Mg3Ag4In in R-3m by r2SCAN -> ⟨q_Bader⟩(Mg) 1.56 e, ⟨q_Bader⟩(Ag) -1.19 e, ⟨q_Bader⟩(In) 0.06 e
palladium zirconium telluride PdZr₂Te₄ in C2/m, no. 12 by r2SCAN+rVV10 -> ħω_p 2.05 eV, root-mean-square Fermi velocity 4.00 ×10⁵ m/s, ρλ 49.7 ×10⁻¹⁶ Ω m², lowest free-carrier plasma energy 1.83 eV, max. plasma freq. 2.22 eV, electrical resistivity times electron mean free path (ρ·λ) for transport along the best axis 40.6 ×10⁻¹⁶ Ω m²
La₃SeS₂ in P3̄m1, no. 164 by r2SCAN+rVV10 -> imaginary dielectric function ε2 (interband only) at 0.5 eV 23, imaginary dielectric function ε2 (interband only) at 0.75 eV 8.4, imaginary dielectric function ε2 (interband only) at 1 eV 4.5, imaginary dielectric function ε2 (interband only) at 1.25 eV 2.8, imaginary dielectric function ε2 (interband only) at 1.5 eV 2.3, imaginary dielectric function ε2 (interband only) at 2 eV 1.8
Hf2Mo2C3 in C2/m by r2SCAN -> imaginary dielectric function ε2 (interband only) at 0.5 eV 46, imaginary dielectric function ε2 (interband only) at 0.75 eV 26, imaginary dielectric function ε2 (interband only) at 1 eV 20, imaginary dielectric function ε2 (interband only) at 1.25 eV 18, imaginary dielectric function ε2 (interband only) at 1.5 eV 16, imaginary dielectric function ε2 (interband only) at 2 eV 18